First-principles data

| Compound | Symmetry | System | Theory | Remark | Result |
|---|---|---|---|---|---|
| MgCdSSe | Pmm2 | +1.6% (010) biaxial strain | HSE | - | calculated VBM–CBM gap 2.65 eV |
| V2Ni3 | I4/mmm | - | HSE | - | DOS within ~0.2 eV of E_F 0.593 states/eV per atom |
| CaBe5As4 | P-3m1 | - | MVS | - | hole effective mass m_h* harmonically averaged over directions 0.379 mₑ |
| In3As2 | R-3m | - | GGA-PBEsol | - | formation energy from the elements -0.08 eV/atom |
| ZrIr2In | Pmmm | - | GGA-PBEsol | - | DOS within ~0.2 eV of E_F 0.285 states/eV per atom; Fermi velocity averaged over the Fermi surface 6.740 10⁵ m/s; Hill-averaged shear modulus G_H 82.26 GPa; Young's modulus (Voigt–Reuss–Hill average) 217.8 GPa; intraband plasma frequency ω_p (isotropic average) 4.972 eV; mean ρ_0 × λ over crystal directions 15.83 10⁻¹⁶ Ω m² |
| LiCa2AgCl6 | R3 | - | PBEsol0+SOC | - | calculated VBM–CBM gap 5.85 eV |
| Ca2MgO3 | Immm | - | vdW-DF-cx | - | average volume per atom 12.5 Å3/atom |
| hexagonal Ni3Sn | - | +1.6% equibiaxial strain in (0001), other strain components zero | r²SCAN | without LO-TO splitting | highest Γ-point phonon frequency 259 cm⁻¹ |